Computed values

Formula & Case & Functional & Interatomic distance of the newly created P-Si bond in the reaction product [angstrom] \\
\hline
otherwise H-terminated Si(001)-(2×1) & reaction PH2* + H* → PH* + H2(g) (elimination from an adsorbed fragment; the group's H leaves with the other site's H, and its P atom bonds to that site) at neighbouring atoms of two dimers in one row (Si-PH2 and Si-H), 2.36 nm² surface cell & r²SCAN+rVV10 & 2.40 \\